DFT results

| Compound | Case | Functional | Remark | Result |
|---|---|---|---|---|
| 4-layer InSe with layers AbbA, BccB, AbbA, BccB from the bottom, anions on the capital-letter sites | sites lettered from the bottom, anions in capitals | rev-vdW-DF2 | not checked against measurements; sensitive to the choice of valence shells | interlayer binding energy per unit area per interface 15.87 meV Å⁻² |
| ZrSe2-supported ZrSSe layer (Se-Zr-S bottom to top) under the AbC AbC → AbC BcA sliding transition | sites lettered from the bottom, anions in capitals, strained to a common lattice | DFT-LDA | not checked against measurements; rough, as the gap is nearly or fully closed; the LDA lacks long-range dispersion | interlayer binding energy in AbC AbC stacking 15.37 meV Å⁻² |
| bilayer of GaSe-type In2SSe (S-In-In-Se from the bottom) on InSe sliding from AbbA BaaB to AbbA CbbC stacking | sites lettered from the bottom, anions in capitals, strained to a common lattice | r²SCAN+rVV10 | not checked against measurements | interlayer binding energy (in AbbA BaaB stacking) 14.91 meV/Å²; sliding energy barrier per cell from AbbA BaaB stacking 20.58 meV per unit cell; sliding barrier per area (out of AbbA BaaB stacking) 1.511 meV/Å²; interlayer slip barrier out of AbbA CbbC stacking 18.57 meV per unit cell; peak interlayer shear stress (out of AbbA BaaB stacking) 312 MPa |
| AbbA/CaaC/AccA/CbbC-stacked 4-layer GaSe | sites lettered from the bottom, anions in capitals | r²SCAN+rVV10 | not checked against measurements | interlayer binding energy per unit area per interface 15.02 meV Å⁻²; Δφ (electrostatic potential in vacuum, above minus below) 0.0 mV; perpendicular 2D polarization P⊥ (positive from bottom to top) 0.000 pC/m |
| a parallel bilayer of WSi2N4 sliding from AbBcBbA BcCaCcB to AbBcBbA CaAbAaC stacking | at -4% biaxial strain, sites lettered from the bottom, anions in capitals | optB86b-vdW | not checked against measurements; this method probably binds layers somewhat too strongly | interlayer binding energy 27.64 meV Å⁻²; barrier to relative in-plane translation of the layers 8.51 meV per unit cell; sliding energy barrier per unit area 1.261 meV Å⁻² |
| bilayer of GaSe-type Ga2SSe (S-Ga-Ga-Se from the bottom) on GaSe-type Ga2SSe (Se-Ga-Ga-S from the bottom) sliding from AbbA BaaB to AbbA CbbC stacking | sites lettered from the bottom, anions in capitals | DFT-LDA | not checked against measurements; the LDA lacks long-range dispersion | interlayer binding energy (in AbbA CbbC stacking) 8.65 meV/Å² |
| 6-layer stack of BN in Ab Ca Bc Ca Ab Bc stacking | sites lettered from the bottom, anions in capitals | rev-vdW-DF2 | not checked against measurements; this method probably binds layers somewhat too strongly | interlayer binding energy per unit area per interface 21.42 meV Å⁻² |
| bilayer In2S3 in the α-In2Se3 structure, fourfold sides pointing away from the interface, on the sliding path from AbBcA BaCcB to AbBcA CbAaC stacking | at -4% biaxial strain, sites lettered from the bottom, anions in capitals | rev-vdW-DF2 | not checked against measurements; a layer's own planes slip at some shifts, so it may keep its form only by symmetry; this method probably binds layers somewhat too strongly | interlayer binding energy 16.89 meV Å⁻² |
| MoS2 (4 ML, layer sequence AbA BcB CbC BaB) | sites lettered from the bottom, anions in capitals | optB86b-vdW | not checked against measurements; this method probably binds layers somewhat too strongly | interlayer binding energy per unit area per interface 25.25 meV Å⁻² |
| monolayer HfS2 on a polar monolayer of CuInP2Se6 | √3×√3 on 1×1 cells, rotated by 30°, the polar layer strained to fit, the polar layer's dipole towards HfS2, which lies on its side with the Cu | optB86b-vdW | not checked against measurements; rough, as the gap is nearly or fully closed; sensitive to the choice of valence shells | interlayer binding energy 22.54 meV Å⁻²; interlayer gap Δz between the interfacial atomic planes 3.080 angstrom |
| heterobilayer with GaS on top of polar CuGaP2Se6 | √3×√3 on 1×1 cells, rotated by 30°, the polar layer strained to fit, the polar layer's dipole away from GaS, which lies on its side without the Cu | rev-vdW-DF2 | not checked against measurements; sensitive to the choice of valence shells | interlayer binding energy 17.05 meV Å⁻²; interlayer gap Δz between the interfacial atomic planes 3.180 angstrom |
| 3-layer stack of α-In2Se3-type Ga2Se3 (fourfold side down) in AbBcA BcCaB CaAbC stacking | sites lettered from the bottom, anions in capitals | rev-vdW-DF2 | not checked against measurements; rough, as the gap is nearly or fully closed; sensitive to the choice of valence shells | interlayer binding energy per unit area per interface 17.89 meV Å⁻² |
| monolayer boron phosphide on a polar monolayer of α-In2Se3-type Ga2Se3 | 2×2 on √3×√3 cells, rotated by 30°, the polar layer strained to fit, the polar layer's dipole away from boron phosphide, which lies on its sixfold side | optB86b-vdW | not checked against measurements; sensitive to the choice of valence shells | interlayer binding energy 19.14 meV Å⁻²; interlayer gap Δz between the interfacial atomic planes 3.580 angstrom |
| trilayer with WSe2 outer layers, a MoSe2 middle layer and an AbA BaB AbA arrangement | sites lettered from the bottom, anions in capitals, strained to a common lattice | optB86b-vdW | not checked against measurements; sensitive to the choice of valence shells | interlayer binding energy per unit area per interface 25.38 meV Å⁻² |
| few-layer MoSe2 (N = 4, stacking order AbA BcB AbA BcB) | sites lettered from the bottom, anions in capitals | optB86b-vdW | not checked against measurements; sensitive to the choice of valence shells | interlayer binding energy per unit area per interface 24.97 meV Å⁻² |
| parallel GaS homobilayer undergoing a sliding-induced stacking transition from AbbA BccB to AbbA CaaC | at +4% biaxial strain, sites lettered from the bottom, anions in capitals | optB86b-vdW | not checked against measurements; this method probably binds layers somewhat too strongly | interlayer binding energy 18.85 meV Å⁻²; barrier to relative in-plane translation of the layers 17.42 meV per unit cell; sliding energy barrier per unit area 1.442 meV Å⁻² |